formula	space group	method	remark	result
trigonal W4Nb2C3N3	P3m1, #156	HSE06	-	elastic tensor component C33 889.5 GPa; elastic tensor component C44 235.8 GPa; polycrystalline Poisson's ratio ν (Hill average) 0.230; longitudinal sound velocity vl (polycrystalline) 7.396 km/s; transverse elastic wave velocity in the polycrystal 4.382 km/s; elastic Debye temperature θD 661.0 K
CsRbPtH4	I-4m2	PBEsol	-	elastic tensor component C33 29.72 GPa; elastic tensor component C44 6.49 GPa; polycrystalline Poisson's ratio ν (Hill average) 0.323; longitudinal sound velocity vl (polycrystalline) 2.205 km/s; transverse elastic wave velocity in the polycrystal 1.128 km/s; elastic Debye temperature θD 134.5 K
Nb3Mn5Co3Ga	P3m1	r2SCAN	-	elastic tensor component C33 382.2 GPa; elastic tensor component C44 76.55 GPa; polycrystalline Poisson's ratio ν (Hill average) 0.341; longitudinal sound velocity vl (polycrystalline) 6.461 km/s; transverse elastic wave velocity in the polycrystal 3.175 km/s; elastic Debye temperature θD 458.6 K
cubic CuFe3	Pm-3m, #221	r2SCAN	doubtful: this method may have relaxed the cell to another structure than the given one	elastic tensor component C33 196.7 GPa; elastic tensor component C44 47.18 GPa
trigonal TiTa3C2Si2	P3m1, #156	r2SCAN	-	elastic tensor component C33 354.9 GPa; elastic tensor component C44 190.7 GPa; polycrystalline Poisson's ratio ν (Hill average) 0.302; longitudinal sound velocity vl (polycrystalline) 5.797 km/s; transverse elastic wave velocity in the polycrystal 3.089 km/s; elastic Debye temperature θD 431.6 K
tetragonal Os2ScGe2	I4/mmm, #139	r2SCAN	-	elastic tensor component C33 259.1 GPa; elastic tensor component C44 45.80 GPa; polycrystalline Poisson's ratio ν (Hill average) 0.362; longitudinal sound velocity vl (polycrystalline) 4.685 km/s; transverse elastic wave velocity in the polycrystal 2.180 km/s; elastic Debye temperature θD 284.3 K
tetragonal NiCo3Nb2Si4	P-4m2, #115	LDA	-	elastic tensor component C33 384.7 GPa; elastic tensor component C44 103.2 GPa; largest local magnetic moment (spin contribution) 0.000 μ_B; polycrystalline Poisson's ratio ν (Hill average) 0.294; longitudinal sound velocity vl (polycrystalline) 7.221 km/s; transverse elastic wave velocity in the polycrystal 3.900 km/s
hexagonal Ga2RuZr6	P-62m, #189	HSE06	-	elastic tensor component C33 185.7 GPa; elastic tensor component C44 61.86 GPa; polycrystalline Poisson's ratio ν (Hill average) 0.291; longitudinal sound velocity vl (polycrystalline) 5.163 km/s; transverse elastic wave velocity in the polycrystal 2.802 km/s; elastic Debye temperature θD 341.6 K
rhombohedral Cu2Rh3	R-3m, #166	PBEsol	-	elastic tensor component C33 396.9 GPa; elastic tensor component C44 95.35 GPa; polycrystalline Poisson's ratio ν (Hill average) 0.292; longitudinal sound velocity vl (polycrystalline) 5.844 km/s; transverse elastic wave velocity in the polycrystal 3.165 km/s; elastic Debye temperature θD 449.5 K
tetragonal Ga3Ni2Co	P4/mmm, #123	r2SCAN	-	elastic tensor component C33 198.7 GPa; elastic tensor component C44 103.6 GPa; polycrystalline Poisson's ratio ν (Hill average) 0.358; longitudinal sound velocity vl (polycrystalline) 5.360 km/s; transverse elastic wave velocity in the polycrystal 2.517 km/s; elastic Debye temperature θD 370.6 K
TlIrS2	P63/mmc	LDA	-	elastic tensor component C33 78.36 GPa; elastic tensor component C44 23.65 GPa; polycrystalline Poisson's ratio ν (Hill average) 0.358; longitudinal sound velocity vl (polycrystalline) 3.443 km/s; transverse elastic wave velocity in the polycrystal 1.617 km/s; elastic Debye temperature θD 201.7 K
Hg2Mg4SeTe5	P3m1	r2SCAN	-	elastic tensor component C33 66.83 GPa; elastic tensor component C44 12.40 GPa; polycrystalline Poisson's ratio ν (Hill average) 0.341; longitudinal sound velocity vl (polycrystalline) 3.403 km/s; transverse elastic wave velocity in the polycrystal 1.671 km/s; elastic Debye temperature θD 174.1 K